Simulation summary

With r2SCAN, we obtain for rhombohedral Co2NiSn2 (space group R3m, no. 160) a minimum optical phonon frequency ω_min at the Γ point (imaginary modes negative) of 95.17 1/cm.

Calculations on B1 magnesium selenide with DD-r2SCANH yield a calculated energy gap of 3.39 eV. In the lab, MgSe (zinc blende, F-43m) shows a band gap of 4.05 eV (300 K).

Calculations on P3O4Br (space group P4/mmm) with M06 yield a calculated energy gap of 1.07 eV.

Calculations on monoclinic Be2Si2P3As (space group C2, no. 5) with HSE06 yield a calculated minimum direct energy gap of 1.766 eV and a directionally averaged hole effective mass (harmonic mean) of 0.281 m_0.

With TPSS, we obtain for rhombohedral Ta2WN3 (space group R32, no. 155) a heat of formation of -0.84 eV per atom.

Calculations on cubic BaAg5 (space group F-43m, no. 216) with r2SCAN-L yield a heat of formation of -0.11 eV per atom.

Calculations on LaAu2GeSi (space group I4mm) with WC yield a heat of formation of -0.68 eV per atom.

Calculations on trigonal Sr2TeCl2 (space group P-3m1, no. 164) with r2SCAN+D3(BJ) yield a highest Γ-point phonon frequency of the simulation cell of 195.6 1/cm.